First-principles data

| Crystal | Space group | System | Functional | Remark | Result |
|---|---|---|---|---|---|
| α-Ti<sub>3</sub>O<sub>5</sub>(110) slab | - | - | r²SCAN | - | surface energy per unit area 0.87 J/m2 |
| ZnAl<sub>2</sub>GeN<sub>4</sub> | #121 | - | HSE | - | calculated E<sub>g</sub>^dir 4.25 eV; calculated E<sub>gap</sub> with SO coupling 4.24 eV; ρ<sub>calc</sub> 4.75 g/cm3; energy above the lowest-energy combination of other phases 13 meV/atom |
| tetragonal TmCo2Si2 | #139 | - | r²SCAN | - | ρ<sub>calc</sub> 8.11 g/cm3; energy above the lowest-energy combination of other phases -93 meV/atom; D(E<sub>F</sub>) 0.40 per eV per atom |
| La<sub>2</sub>Sn<sub>5</sub>(010) slab | #65 | - | r²SCAN | - | surface energy per unit area 0.77 J/m2 |
| Y<sub>3</sub>Si<sub>2</sub>(310) slab | #127 | - | r²SCAN | - | surface energy per unit area 1.26 J/m2 |
| Cs3Ca2Cl7 | I4/mmm | - | HSE | - | calculated energy band gap 6.61 eV |
| Mg<sub>3</sub>Au<sub>2</sub>Hg | #123 | - | r²SCAN | - | B<sub>0</sub> 76 GPa |
| Ce<sub>2</sub>Rh<sub>6</sub>Be | #225 | - | r²SCAN | - | mean atomic volume 15.7 Å³ per atom |
| Nd5Si3C | P63/mcm | - | r²SCAN | 4f levels left out | calculated energy band gap 0.00 eV |
| Hf<sub>3</sub>Os<sub>3</sub>GeAs<sub>2</sub>(11-21) slab | #189 | - | r²SCAN | - | surface energy per unit area 1.50 J/m2 |
| TiWTc<sub>2</sub> | #225 | - | r²SCAN | - | formation energy per atom -0.45 eV per atom |
| LuMn<sub>2</sub>Ga<sub>2</sub>C | #123 | - | r2SCAN, for its lowest face | - | surface energy 1.47 J/m2; work function 3.26 eV |
| Cu2GeSe2S | Cc | neutral Cu vacancy | r²SCAN | - | total magnetic moment change ΔM upon vacancy formation 0.00 μB |
| La<sub>4</sub>Ni<sub>3</sub>Ru | #25 | - | r²SCAN | - | B<sub>0</sub> 54 GPa |
| SrZrSiO<sub>5</sub> | #15 | - | r2SCAN+rVV10 | - | area-weighted mean surface energy from the Wulff construction 1.26 J/m2; dominant facet family's share of the equilibrium crystal shape (ECS) area 31 %; flatness of the crystal's equilibrium form 1.72; elongation of the equilibrium morphology 1.01; sphericity (Wulff construction) 0.89; formation energy E<sub>f</sub> of 5 nm NPs -3.335 eV per atom |
| Ge<sub>2</sub>Te<sub>3</sub> | #163 | - | HSE | - | calculated energy band gap 1.45 eV |